Simulation summary

OFR2 gives orthorhombic ZrNb3Ti4Ge4 in #38 (remark: doubtful: it includes the strain energy of another functional's geometry) a mixing energy relative to NbTiGe and ZrTiGe in the I4/mmm structure of -2.618 meV/atom.